DFT results

When a neutral Al vacancy (site 5 of 6) in GaAl6N3P4 in R3m (42-atom cell) is calculated with optB88-vdW (remark: doubtful), the total spin moment per cell is 0.340 μ_B and the maximum site-projected spin moment is 0.031 μ_B.

We ran OFR2 on CrAl in Pnma (remark: doubtful) and found that its maximum site-projected spin moment is 0.001 μ_B.

We ran DFT (LDA) on a WRh(100) slab in Pmma (film 11.0 angstroms in thickness) and found that its calculated energy band gap is 0.00 eV. In experiments on bulk WRh (phase not stated), the band gap is 0 eV (a metal, no gap).

When neutral Te_Cu (11-fold site) in Cu2Te in C2/m (in the copper-rich limit, using a cell of 24 atoms) is calculated with HSE06+D3(BJ) (remark: doubtful: it includes the strain energy of another functional's geometry), the formation energy E_f is 2.09 eV.

We ran PET-OMAD-S (machine-learned potential) on WSnS3Te in Imm2 and found that its volume per atom is 25.2 A^3/atom.

We ran DFT-HSE06 on the (10-10) surface of Ru4Pt in P63/mmc (4.7 Å film) and found that its calculated energy band gap is 0.00 eV.

When a Ta4NbC4(001) slab in I4/m (film 6.7 angstroms in thickness) is calculated with DFT-PBEsol, the specific surface energy is 2.08 J/m^2.

When Fe_Ta in Ta4N5 in I4/m (site fraction 1/16) is calculated with DFT-PBEsol, the electronic density of states near the Fermi level (within about 0.4 eV) is 0.215 states/eV per atom, the degree of spin polarisation around EF is -13.38 %, the total spin moment per cell is 3.231 μ_B and the maximum site-projected spin moment is 2.840 μ_B.

When neutral Pt_W (next to 4 Ni and 8 W) in W6PtNi in P4/mmm (simulation box of 32 atoms) is calculated with DFT-HSE06, the electronic density of states near the Fermi level (within about 0.4 eV) is 0.551 states/eV per atom.

We ran HISS on a slab model of the (001) surface of YFe4Sn6 (ca. 9 Å thick, in the ordered crystal's own setting, outermost Sn sites occupied by Ge) (remark: doubtful) and found that its vacuum work function is 4.90 eV.

When NiAuSn2 in Pmmn is calculated with DFT-PBEsol (remark: without LO-TO splitting), the highest optical phonon frequency at Γ is 230 cm⁻¹.

We ran HSEsol on Mn3Ir2Pt10Ga in P4mm (middle pair) (remark: doubtful: it includes the strain energy of another functional's geometry) and found that its pair interaction energy (negative = attractive) is 0.204 eV.